Relaxed structures from a DFT study of these cases:
- H2 adsorbed on amorphous TiO2 with 4.1 OH per nm², carrying the product of O-H* + Mo(cht)(CO)3 → O-Mo(CO)3(cht·H)*
- the reaction Mo(CO)3(cht·H)* + H2 → Mo(CO)2(cht·H)(H2)* + CO on amorphous TiO2 with 4.1 OH per nm², carrying the product of O-H* + Mo(cht)(CO)3 → O-Mo(CO)3(cht·H)*
- the reaction Mo(CO)3(cht·H)* + H2 → MoH(CO)3(cht·H)* + H* (with that H on an atom that held the fragment) on amorphous TiO2 with 4.1 OH per nm², carrying the product of O-H* + Mo(cht)(CO)3 → O-Mo(CO)3(cht·H)*
- the reaction Mo(CO)3(cht·H)* + H2 → MoH(CO)3* + cht·H2 on amorphous TiO2 with 4.1 OH per nm², carrying the product of O-H* + Mo(cht)(CO)3 → O-Mo(CO)3(cht·H)*

They can include metastable forms and reference structures, such as a clean host or a free molecule. Learned potentials proposed many of the starting structures, and made any amorphous part.

A slab (C10H16MoO78Ti36), relaxed in r2SCAN+rVV10 with the first 47 atoms held:
141
Lattice="13 0 0 -6.5 11.2583 0 0 0 30" pbc="T T F"
O 7.145 3.862 6
O -3.152 5.491 6.403
O 4.19 3.112 6.476
O 3.922 0.177 6.751
Ti 8.773 4.061 6.781
O -2.293 8.465 6.923
O 9.6 2.466 7.042
Ti 5.65 3.967 7.069
Ti -2.344 6.75 7.475
Ti 3.905 1.723 7.724
O 5.365 5.664 7.66
Ti -2.189 10.043 7.885
O -0.652 6.258 7.987
Ti 9.406 1.253 8.396
O 8.118 4.448 8.43
O 4.618 8.38 8.356
O 4.009 11.092 8.418
O 5.609 2.754 8.466
O 7.615 0.843 8.588
O 2.293 1.978 8.579
O -0.467 9.516 8.633
O -3.709 9.711 8.83
Ti 5.281 6.845 9.042
O 4.681 0.531 9.054
O -3.212 6.684 9.059
O 7.301 7.459 9.077
O 1.489 4.777 9.332
O 6.505 10.214 9.357
Ti 4.756 9.804 9.48
Ti 6.247 1.338 9.596
Ti 8.244 5.801 9.605
Ti 0.101 5.889 9.558
Ti -5.105 9.102 9.731
O 9.809 2.031 9.945
O 3.756 6.204 9.909
Ti 1.299 1.832 10.098
Ti 0.307 9.35 10.187
O 2.165 9.78 10.227
O -0.526 1.768 10.281
O 6.402 5.481 10.282
O 0.693 7.411 10.531
Ti 2.87 4.807 10.566
O -1.097 5.112 10.661
O 4.293 3.589 10.766
O 5.373 8.192 10.752
O -0.17 11.157 10.923
O 1.778 0.325 10.963
O 6.785 2.572 11.06
Ti 10.988 1.428 11.197
O 8.902 5.04 11.156
O 1.805 3.08 11.348
O -1.377 8.984 11.301
O 4.391 10.728 11.274
Ti 5.811 4.255 11.438
O -4.402 8.743 11.426
Ti -2.452 4.954 11.837
Ti 2.664 10.142 11.954
O 10.708 3.058 12.149
O 1.968 5.52 12.104
O 8.769 0.731 12.15
O 4.686 5.595 12.349
Ti 1.518 7.302 12.286
Ti -2.856 8.578 12.325
Ti 5.069 7.512 12.369
O 3.132 8.143 12.353
O 0.938 9.351 12.425
O -2.443 6.77 12.523
Ti 2.15 0.083 12.734
Ti 7.448 1.851 12.672
Ti -0.742 10.4 12.65
O -2.705 10.588 12.748
O 6.784 6.982 13.027
O 11.934 1.193 13.091
Ti 1.878 3.39 13.218
O 6.348 3.891 13.293
O 6.254 0.753 13.46
O 5.458 8.987 13.483
O 2.167 1.642 13.599
O -5.578 10.338 13.628
O -2.209 4.755 13.788
O 0.464 6.895 13.816
Ti -1.448 3.011 13.881
Ti 5.426 10.814 13.92
O 0.272 3.68 13.965
H 0.272 5.953 13.96
Ti 7.312 8.355 14.049
O -1.115 9.193 14.039
O 3.496 10.531 14.005
O 8.389 2.616 14.115
O -3.777 8.194 14.056
O 3.248 4.028 14.241
Ti 4.764 4.985 14.177
Ti -2.924 6.447 14.42
O 4.315 6.698 14.634
H 7.08 0.384 15.007
Ti 7.488 4.184 15.016
O 8.523 5.635 15.001
Ti -0.306 8.227 15.332
O 1.423 8.922 15.303
O 10.789 2.435 15.384
O 7.852 0.374 15.603
O 5.879 4.694 15.639
O -1.662 6.868 15.553
Ti 2.716 10.09 15.62
O 6.73 8.12 15.736
O 5.789 11.12 15.674
Ti 9.051 1.903 15.788
Ti 4.977 7.558 16.144
H 6.21 10.379 16.137
O 3.958 9.031 16.43
O 8.148 3.231 16.524
O 1.089 6.428 16.565
O 9.827 0.397 16.826
H 10.799 0.382 16.839
H 3.528 3.524 16.799
O -0.724 8.994 16.936
C 1.939 6.312 17.338
H 5.719 2.937 17.416
H -1.533 8.715 17.376
O 4.776 6.577 17.561
C 3.756 3.624 17.856
C 5.155 3.254 18.29
H 6.253 5.098 18.279
H 1.681 3.45 18.363
C 2.688 3.628 18.727
Mo 3.207 5.934 18.808
H 5.067 2.388 18.954
C 5.937 4.341 19.002
H 6.861 3.925 19.425
C 3.549 7.791 19.52
C 1.501 6.305 19.736
O 3.767 8.824 19.953
C 2.809 4.067 20.08
C 5.183 4.998 20.105
O 0.497 6.599 20.217
H 1.945 3.961 20.723
C 3.967 4.673 20.678
H 5.775 5.696 20.693
H 3.764 5.112 21.65
H 1.142 5.493 22.848
H 1.486 4.99 23.271

A slab (C10H14MoO78Ti36), relaxed in r2SCAN+rVV10 with the first 47 atoms held:
139
Lattice="13 0 0 -6.5 11.2583 0 0 0 30" pbc="T T F"
O 7.145 3.862 6
O -3.152 5.491 6.403
O 4.19 3.112 6.476
O 3.922 0.177 6.751
Ti 8.773 4.061 6.781
O -2.293 8.465 6.923
O 9.6 2.466 7.042
Ti 5.65 3.967 7.07
Ti -2.344 6.75 7.476
Ti 3.905 1.723 7.724
O 5.365 5.664 7.66
Ti -2.189 10.043 7.885
O -0.652 6.258 7.987
Ti 9.406 1.253 8.396
O 8.118 4.448 8.43
O 4.618 8.38 8.356
O 4.009 11.092 8.418
O 5.609 2.754 8.466
O 7.615 0.843 8.588
O 2.293 1.978 8.579
O -0.467 9.516 8.633
O -3.709 9.711 8.83
Ti 5.281 6.845 9.042
O 4.681 0.531 9.054
O -3.212 6.684 9.059
O 7.301 7.459 9.077
O 1.489 4.777 9.332
O 6.505 10.214 9.358
Ti 4.756 9.804 9.48
Ti 6.247 1.338 9.596
Ti 8.244 5.801 9.605
Ti 0.102 5.889 9.558
Ti -5.104 9.102 9.731
O 9.808 2.031 9.946
O 3.756 6.204 9.909
Ti 1.299 1.832 10.098
Ti 0.307 9.35 10.187
O 2.165 9.78 10.227
O -0.526 1.768 10.281
O 6.402 5.481 10.282
O 0.693 7.411 10.531
Ti 2.87 4.807 10.566
O -1.097 5.112 10.661
O 4.293 3.589 10.766
O 5.373 8.192 10.752
O -0.17 11.157 10.923
O 1.778 0.325 10.963
O 6.782 2.57 11.065
Ti 10.988 1.424 11.196
O 8.903 5.04 11.155
O 1.808 3.081 11.341
O -1.381 8.982 11.276
O 4.387 10.725 11.276
Ti 5.809 4.258 11.444
O -4.385 8.748 11.428
Ti -2.454 4.951 11.837
Ti 2.659 10.14 11.96
O 10.702 3.056 12.145
O 1.958 5.518 12.098
O 8.762 0.728 12.155
Ti 1.512 7.298 12.297
Ti -2.831 8.576 12.329
O 4.691 5.591 12.366
Ti 5.075 7.503 12.364
O 3.124 8.13 12.363
O 0.933 9.359 12.435
O -2.439 6.762 12.534
Ti -0.752 10.431 12.623
Ti 2.147 0.091 12.731
Ti 7.45 1.858 12.682
O -2.701 10.614 12.725
O 6.795 6.991 13.005
O 11.91 1.183 13.09
Ti 1.867 3.395 13.207
O 6.356 3.889 13.302
O 6.247 0.757 13.461
O 5.447 8.98 13.477
O 2.148 1.649 13.596
O -5.59 10.342 13.609
O -2.233 4.743 13.794
Ti -1.463 2.998 13.882
O 0.253 3.682 13.948
O 0.497 6.894 13.858
Ti 5.4 10.801 13.918
H 0.233 5.964 13.954
Ti 7.329 8.373 14.016
O -1.169 9.161 13.962
O 3.469 10.498 14.013
O 8.389 2.602 14.13
O -3.77 8.184 14.063
O 3.245 4.034 14.209
Ti 4.782 4.954 14.196
Ti -2.935 6.432 14.432
O 4.372 6.669 14.688
H 7.061 0.374 15.025
O 8.515 5.623 15.019
Ti 7.491 4.153 15.057
Ti -0.385 8.278 15.311
O 10.791 2.406 15.386
O 1.388 8.843 15.417
O -1.633 6.846 15.546
O 7.849 0.342 15.595
Ti 2.69 10.045 15.633
O 5.866 4.614 15.673
O 6.766 8.174 15.711
O 5.792 11.117 15.662
Ti 9.057 1.866 15.8
H 6.273 10.405 16.112
H 1.297 3.693 16.204
Ti 5.043 7.585 16.153
H 2.111 5.979 16.252
O 3.967 9.018 16.419
O 8.175 3.199 16.538
O 9.821 0.344 16.821
H 10.792 0.32 16.847
O -0.874 9.117 16.846
H 2.882 3.775 16.903
C 1.829 4.027 17.095
H 0.604 5.789 17.121
C 1.679 5.548 17.163
H -1.739 9.005 17.251
O 4.986 6.671 17.631
H 0.765 2.35 18.043
H 2.31 7.376 18.156
C 1.353 3.234 18.27
C 2.214 6.309 18.342
O 4.532 2.2 18.882
C 4.487 3.345 18.992
C 6.444 4.89 19.033
Mo 4.473 5.3 19.002
O 7.558 4.673 19.162
C 1.666 3.453 19.552
C 2.312 5.926 19.658
C 2.414 4.573 20.122
H 1.342 2.717 20.282
H 2.469 6.709 20.394
C 4.881 5.506 20.882
H 2.558 4.49 21.193
O 5.152 5.7 21.988

A slab (C3H6MoO78Ti36), relaxed in r2SCAN+rVV10 with the first 47 atoms held:
124
Lattice="13 0 0 -6.5 11.2583 0 0 0 30" pbc="T T F"
O 7.145 3.862 6
O -3.152 5.491 6.403
O 4.19 3.112 6.476
O 3.922 0.177 6.751
Ti 8.773 4.061 6.781
O -2.293 8.465 6.923
O 9.6 2.466 7.042
Ti 5.65 3.967 7.07
Ti -2.344 6.75 7.476
Ti 3.905 1.723 7.724
O 5.365 5.664 7.66
Ti -2.189 10.043 7.885
O -0.652 6.258 7.987
Ti 9.406 1.253 8.396
O 8.118 4.448 8.43
O 4.618 8.38 8.356
O 4.009 11.092 8.418
O 5.609 2.754 8.466
O 7.615 0.843 8.588
O 2.293 1.978 8.579
O -0.467 9.516 8.633
O -3.709 9.711 8.83
Ti 5.281 6.845 9.042
O 4.681 0.531 9.054
O -3.212 6.684 9.059
O 7.301 7.459 9.077
O 1.489 4.777 9.332
O 6.505 10.214 9.358
Ti 4.756 9.804 9.48
Ti 6.247 1.338 9.596
Ti 8.244 5.801 9.605
Ti 0.102 5.889 9.558
Ti -5.104 9.102 9.731
O 9.808 2.031 9.946
O 3.756 6.204 9.909
Ti 1.299 1.832 10.098
Ti 0.307 9.35 10.187
O 2.165 9.78 10.227
O -0.526 1.768 10.281
O 6.402 5.481 10.282
O 0.693 7.411 10.531
Ti 2.87 4.807 10.566
O -1.097 5.112 10.661
O 4.293 3.589 10.766
O 5.373 8.192 10.752
O -0.17 11.157 10.923
O 1.778 0.325 10.963
O 6.784 2.58 11.068
Ti 10.988 1.423 11.196
O 8.903 5.037 11.153
O 1.807 3.08 11.345
O -1.361 8.972 11.324
O 4.395 10.725 11.27
Ti 5.806 4.26 11.446
O -4.427 8.727 11.427
Ti -2.451 4.944 11.834
Ti 2.666 10.138 11.956
O 1.966 5.518 12.104
O 8.777 0.723 12.155
O 10.7 3.052 12.153
Ti 1.518 7.302 12.287
Ti -2.872 8.563 12.295
O 4.685 5.604 12.362
Ti 5.07 7.513 12.362
O 3.138 8.134 12.356
O 0.951 9.343 12.431
O -2.447 6.763 12.512
Ti 2.172 0.09 12.732
Ti 7.449 1.841 12.671
Ti -0.736 10.385 12.679
O -2.701 10.545 12.761
O 6.803 6.983 12.999
O 11.935 1.19 13.08
Ti 1.887 3.397 13.219
O 6.317 3.899 13.319
O 6.245 0.76 13.452
O 5.484 8.989 13.463
O 2.209 1.649 13.587
O -5.566 10.35 13.614
O -2.184 4.759 13.785
O 0.461 6.91 13.818
Ti -1.447 3.006 13.881
Ti 5.438 10.817 13.91
O 0.279 3.658 13.962
H 0.276 5.969 13.97
O -3.758 8.202 14.033
Ti 7.336 8.362 13.996
O 3.508 10.504 13.999
O 8.368 2.614 14.118
O -1.01 9.274 14.137
O 3.245 4.054 14.244
Ti 4.775 4.977 14.19
Ti -2.925 6.441 14.41
O 4.36 6.721 14.662
H 7.091 0.337 14.992
O 8.53 5.615 14.99
Ti 7.477 4.176 15.051
O 10.774 2.422 15.37
Ti -0.275 8.21 15.4
O 1.5 8.838 15.415
O -1.688 6.904 15.543
O 7.88 0.325 15.564
Ti 2.755 10.062 15.625
O 5.881 4.745 15.666
O 6.78 8.109 15.702
O 5.816 11.16 15.65
Ti 9.043 1.879 15.783
Ti 5.073 7.556 16.132
H 6.261 10.452 16.138
O 4.101 9.037 16.378
O 8.15 3.205 16.527
O 0.822 6.302 16.584
O 9.838 0.369 16.817
H 10.809 0.382 16.845
O -0.696 8.957 17
C 1.71 6.291 17.335
H -1.511 8.727 17.455
O 4.908 6.636 17.701
Mo 3.208 6.337 18.516
H 2.14 5.015 18.734
C 2.364 8.049 18.881
O 1.878 9.077 19.04
C 2.29 5.945 20.233
O 1.82 5.7 21.253

A molecule (C7H10), relaxed in r2SCAN+rVV10:
17
C7H10
H 0.257 -0.744 2.006
C 0.782 -1.156 -0.046
C -0.234 -1.094 1.088
C -1.456 -0.27 0.84
C -1.612 0.76 -0.005
C -0.649 1.422 -0.87
C 0.667 1.207 -1.017
C 1.5 0.156 -0.358
H 1.534 -1.906 0.212
H 0.283 -1.509 -0.953
H -0.559 -2.114 1.318
H -2.329 -0.559 1.419
H -2.605 1.2 -0.037
H -1.068 2.238 -1.453
H 1.196 1.865 -1.7
H 2.354 -0.058 -1.008
H 1.939 0.562 0.563

A slab (C3H6MoO78Ti36), relaxed in r2SCAN+rVV10 with the first 47 atoms held:
124
Lattice="13 0 0 -6.5 11.2583 0 0 0 30" pbc="T T F"
O 7.145 3.862 6
O -3.152 5.491 6.403
O 4.19 3.112 6.476
O 3.922 0.177 6.751
Ti 8.773 4.061 6.781
O -2.293 8.465 6.923
O 9.6 2.466 7.042
Ti 5.65 3.967 7.07
Ti -2.344 6.75 7.476
Ti 3.905 1.723 7.724
O 5.365 5.664 7.66
Ti -2.189 10.043 7.885
O -0.652 6.258 7.987
Ti 9.406 1.253 8.396
O 8.118 4.448 8.43
O 4.618 8.38 8.356
O 4.009 11.092 8.418
O 5.609 2.754 8.466
O 7.615 0.843 8.588
O 2.293 1.978 8.579
O -0.467 9.516 8.633
O -3.709 9.711 8.83
Ti 5.281 6.845 9.042
O 4.681 0.531 9.054
O -3.212 6.684 9.059
O 7.301 7.459 9.077
O 1.489 4.777 9.332
O 6.505 10.214 9.358
Ti 4.756 9.804 9.48
Ti 6.247 1.338 9.596
Ti 8.244 5.801 9.605
Ti 0.102 5.889 9.558
Ti -5.104 9.102 9.731
O 9.808 2.031 9.946
O 3.756 6.204 9.909
Ti 1.299 1.832 10.098
Ti 0.307 9.35 10.187
O 2.165 9.78 10.227
O -0.526 1.768 10.281
O 6.402 5.481 10.282
O 0.693 7.411 10.531
Ti 2.87 4.807 10.566
O -1.097 5.112 10.661
O 4.293 3.589 10.766
O 5.373 8.192 10.752
O -0.17 11.157 10.923
O 1.778 0.325 10.963
O 6.782 2.57 11.08
Ti 10.989 1.421 11.197
O 8.901 5.041 11.156
O 1.806 3.081 11.342
O -1.389 8.985 11.258
O 4.386 10.723 11.273
Ti 5.808 4.258 11.441
O -4.386 8.755 11.43
Ti -2.454 4.95 11.837
Ti 2.667 10.112 11.961
O 10.7 3.055 12.144
O 1.951 5.521 12.093
O 8.774 0.714 12.161
Ti 1.501 7.294 12.302
Ti -2.825 8.579 12.327
O 4.674 5.588 12.353
Ti 5.078 7.508 12.367
O 3.12 8.131 12.363
O 0.929 9.359 12.427
O -2.434 6.763 12.53
Ti -0.756 10.431 12.618
Ti 2.144 0.091 12.733
Ti 7.467 1.831 12.675
O -2.701 10.623 12.717
O 6.793 6.992 12.997
O 11.901 1.183 13.091
Ti 1.851 3.39 13.211
O 6.335 3.927 13.324
O 6.252 0.748 13.464
O 5.455 8.994 13.456
O 2.15 1.649 13.598
O -5.586 10.349 13.627
O -2.246 4.741 13.795
Ti -1.471 2.995 13.884
O 0.236 3.683 13.934
O 0.492 6.9 13.86
O -1.19 9.133 13.918
Ti 5.389 10.804 13.932
H 0.261 5.966 13.991
Ti 7.327 8.379 14.01
O 3.471 10.486 14.035
O 8.381 2.609 14.123
O -3.776 8.179 14.059
O 3.238 4.051 14.19
Ti 4.76 4.974 14.171
Ti -2.928 6.437 14.425
O 4.403 6.7 14.645
H 7.06 0.38 15.022
Ti 7.505 4.152 15.02
O 8.507 5.619 15.001
Ti -0.411 8.304 15.312
O 10.763 2.398 15.38
O 1.354 8.876 15.41
O -1.641 6.857 15.546
O 7.847 0.356 15.594
O 5.857 4.614 15.709
O 6.758 8.173 15.701
Ti 2.686 10.038 15.664
O 5.777 11.121 15.671
Ti 9.046 1.866 15.817
H 6.317 10.463 16.133
Ti 5.041 7.583 16.151
O 8.151 3.224 16.522
O 3.935 8.995 16.457
O 9.806 0.353 16.839
O -0.965 9.209 16.774
H 10.775 0.336 16.896
H 4.63 2.84 17.065
O 1.874 3.619 17.122
H -1.804 9.093 17.228
C 2.972 3.918 17.315
O 5.042 6.475 17.49
Mo 4.793 4.471 17.617
C 5.486 2.801 18.335
O 5.945 1.835 18.781
C 4.073 4.611 19.446
O 3.638 4.657 20.507

A slab (C10H16MoO78Ti36), relaxed in r2SCAN+rVV10 with the first 47 atoms held:
141
Lattice="13 0 0 -6.5 11.2583 0 0 0 30" pbc="T T F"
O 7.145 3.862 6
O -3.152 5.491 6.403
O 4.19 3.112 6.476
O 3.922 0.177 6.751
Ti 8.773 4.061 6.781
O -2.293 8.465 6.923
O 9.6 2.466 7.042
Ti 5.65 3.967 7.07
Ti -2.344 6.75 7.475
Ti 3.905 1.723 7.724
O 5.365 5.664 7.66
Ti -2.189 10.043 7.885
O -0.652 6.258 7.987
Ti 9.406 1.253 8.396
O 8.118 4.448 8.43
O 4.618 8.38 8.356
O 4.009 11.092 8.418
O 5.609 2.754 8.466
O 7.615 0.843 8.588
O 2.293 1.978 8.579
O -0.467 9.516 8.633
O -3.709 9.711 8.83
Ti 5.281 6.845 9.042
O 4.681 0.531 9.054
O -3.212 6.684 9.059
O 7.301 7.459 9.077
O 1.489 4.777 9.332
O 6.505 10.214 9.357
Ti 4.756 9.804 9.48
Ti 6.247 1.338 9.596
Ti 8.244 5.801 9.605
Ti 0.101 5.889 9.558
Ti -5.105 9.102 9.731
O 9.809 2.031 9.945
O 3.756 6.204 9.909
Ti 1.299 1.832 10.098
Ti 0.307 9.35 10.187
O 2.165 9.78 10.227
O -0.526 1.768 10.281
O 6.402 5.481 10.282
O 0.693 7.411 10.531
Ti 2.87 4.807 10.566
O -1.097 5.112 10.661
O 4.293 3.589 10.766
O 5.373 8.192 10.752
O -0.17 11.157 10.923
O 1.778 0.325 10.963
O 6.779 2.567 11.077
Ti 10.989 1.423 11.199
O 8.904 5.042 11.157
O -1.394 8.99 11.25
O 1.805 3.086 11.332
O 4.385 10.724 11.276
Ti 5.808 4.261 11.442
O -4.382 8.772 11.433
Ti -2.452 4.955 11.841
Ti 2.668 10.109 11.959
O 10.709 3.06 12.144
O 1.957 5.519 12.1
O 8.773 0.716 12.154
Ti 1.502 7.294 12.305
Ti -2.82 8.581 12.332
O 4.689 5.582 12.36
Ti 5.082 7.505 12.372
O 3.119 8.135 12.365
O 0.927 9.362 12.426
O -2.435 6.765 12.536
Ti -0.756 10.434 12.611
Ti 2.132 0.073 12.729
Ti 7.468 1.83 12.67
O -2.698 10.635 12.726
O 6.791 7 13.002
O 11.895 1.18 13.099
Ti 1.852 3.39 13.195
O 6.365 3.924 13.32
O 6.266 0.74 13.478
O 5.435 8.991 13.475
O 2.105 1.64 13.573
O -5.597 10.342 13.636
O -2.249 4.745 13.802
Ti -1.46 3.004 13.882
O 0.243 3.695 13.934
O 0.502 6.916 13.865
O -1.203 9.111 13.885
Ti 5.377 10.801 13.943
H 0.294 5.981 14.023
Ti 7.32 8.38 14.034
O 8.395 2.588 14.121
O -3.779 8.177 14.063
O 3.452 10.503 14.055
O 3.28 3.988 14.151
Ti 4.773 4.959 14.186
Ti -2.93 6.447 14.435
O 4.387 6.676 14.643
H 7.077 0.385 15.022
Ti 7.518 4.15 15.014
O 8.508 5.627 15.006
Ti -0.451 8.326 15.316
O 10.791 2.399 15.386
O 1.327 8.882 15.43
O -1.641 6.876 15.564
O 7.814 0.358 15.661
H 3.717 0.724 15.677
O 5.878 4.58 15.711
O 6.747 8.17 15.713
Ti 2.672 10.032 15.682
O 5.775 11.099 15.689
Ti 9.072 1.862 15.799
H 5.424 2.158 15.977
H 6.258 10.384 16.133
H 2.663 2.013 16.17
Ti 5.009 7.569 16.157
C 3.474 1.375 16.527
O 8.186 3.214 16.519
O 3.91 8.999 16.477
O -1.008 9.353 16.706
O 9.819 0.364 16.843
C 4.746 2.14 16.829
O 1.843 4.311 16.808
H 10.791 0.336 16.869
C 2.968 4.336 17.057
H -0.482 10.06 17.093
H -4.342 11.131 17.296
O 4.991 6.463 17.458
C 2.982 0.486 17.668
Mo 4.85 4.391 17.709
H -2.716 11.041 17.928
C 5.395 2.209 18.074
H 6.476 2.158 18.121
H 1.408 9.495 18.287
H 1.701 10.174 18.382
C 6.726 4.646 18.629
C 2.547 1.228 18.891
O 7.671 4.812 19.239
H 1.552 1.023 19.273
C 4.662 2.523 19.257
C 3.914 4.881 19.372
C 3.296 2.108 19.566
H 5.27 2.723 20.136
O 3.334 5.221 20.303
H 2.875 2.557 20.46

A slab (C10H16MoO78Ti36), relaxed in r2SCAN+rVV10 with the first 47 atoms held:
141
Lattice="13 0 0 -6.5 11.2583 0 0 0 30" pbc="T T F"
O 7.145 3.862 6
O -3.152 5.491 6.403
O 4.19 3.112 6.476
O 3.922 0.177 6.751
Ti 8.773 4.061 6.781
O -2.293 8.465 6.923
O 9.6 2.466 7.042
Ti 5.65 3.967 7.07
Ti -2.344 6.75 7.475
Ti 3.905 1.723 7.724
O 5.365 5.664 7.66
Ti -2.189 10.043 7.885
O -0.652 6.258 7.987
Ti 9.406 1.253 8.396
O 8.118 4.448 8.43
O 4.618 8.38 8.356
O 4.009 11.092 8.418
O 5.609 2.754 8.466
O 7.615 0.843 8.588
O 2.293 1.978 8.579
O -0.467 9.516 8.633
O -3.709 9.711 8.83
Ti 5.281 6.845 9.042
O 4.681 0.531 9.054
O -3.212 6.684 9.059
O 7.301 7.459 9.077
O 1.489 4.777 9.332
O 6.505 10.214 9.357
Ti 4.756 9.804 9.48
Ti 6.247 1.338 9.596
Ti 8.244 5.801 9.605
Ti 0.101 5.889 9.558
Ti -5.105 9.102 9.731
O 9.809 2.031 9.945
O 3.756 6.204 9.909
Ti 1.299 1.832 10.098
Ti 0.307 9.35 10.187
O 2.165 9.78 10.227
O -0.526 1.768 10.281
O 6.402 5.481 10.282
O 0.693 7.411 10.531
Ti 2.87 4.807 10.566
O -1.097 5.112 10.661
O 4.293 3.589 10.766
O 5.373 8.192 10.752
O -0.17 11.157 10.923
O 1.778 0.325 10.963
O 6.785 2.569 11.062
Ti 10.988 1.427 11.198
O 8.898 5.037 11.156
O 1.806 3.081 11.347
O -1.382 8.987 11.288
O 4.389 10.726 11.277
Ti 5.812 4.254 11.437
O -4.397 8.753 11.428
Ti -2.455 4.954 11.834
Ti 2.662 10.14 11.955
O 10.708 3.058 12.144
O 1.969 5.522 12.103
O 8.769 0.73 12.153
O 4.689 5.594 12.35
Ti 1.517 7.301 12.286
Ti -2.849 8.582 12.327
Ti 5.069 7.512 12.369
O 3.128 8.145 12.355
O 0.933 9.351 12.421
O -2.449 6.771 12.518
Ti -0.745 10.407 12.641
Ti 2.145 0.081 12.734
Ti 7.449 1.851 12.676
O -2.703 10.602 12.744
O 6.784 6.988 13.022
O 11.927 1.191 13.094
Ti 1.877 3.388 13.217
O 6.35 3.888 13.293
O 6.259 0.748 13.466
O 5.449 8.989 13.486
O 2.157 1.641 13.6
O -5.584 10.338 13.628
O -2.215 4.756 13.782
O 0.466 6.883 13.818
Ti -1.446 3.013 13.877
Ti 5.409 10.813 13.928
O 0.271 3.689 13.96
H 0.273 5.941 13.957
Ti 7.311 8.361 14.047
O -1.142 9.163 14.002
O 3.486 10.537 14.031
O 8.393 2.615 14.116
O -3.781 8.194 14.057
O 3.249 4.023 14.239
Ti 4.764 4.981 14.176
Ti -2.931 6.446 14.416
O 4.318 6.693 14.634
H 7.079 0.394 15.028
Ti 7.488 4.181 15.017
O 8.518 5.636 14.999
Ti -0.321 8.223 15.303
O 1.399 8.936 15.28
O 10.796 2.449 15.384
O -1.664 6.86 15.548
O 7.849 0.386 15.625
O 5.878 4.687 15.639
Ti 2.697 10.089 15.649
O 6.731 8.124 15.734
O 5.796 11.124 15.679
Ti 9.06 1.908 15.79
Ti 4.982 7.556 16.141
H 6.226 10.387 16.139
O 3.953 9.023 16.426
O 8.154 3.235 16.526
O 1.098 6.474 16.599
O 9.858 0.415 16.816
H 10.832 0.399 16.788
H 3.507 3.541 16.793
O -0.756 9.008 16.901
H -1.562 8.72 17.339
H 5.693 2.92 17.396
C 1.952 6.348 17.365
O 4.792 6.574 17.56
C 3.741 3.631 17.849
H 1.234 9.689 17.892
H 1.901 9.906 18.155
C 5.137 3.24 18.274
H 6.257 5.072 18.265
H 1.666 3.484 18.366
C 2.678 3.645 18.726
Mo 3.231 5.944 18.822
H 5.042 2.373 18.936
C 5.937 4.315 18.987
H 6.859 3.887 19.402
C 3.621 7.784 19.546
C 1.545 6.347 19.773
O 3.872 8.808 19.986
C 2.812 4.073 20.081
C 5.197 4.974 20.098
O 0.555 6.659 20.271
H 1.949 3.974 20.727
C 3.981 4.659 20.676
H 5.801 5.66 20.688
H 3.79 5.093 21.654
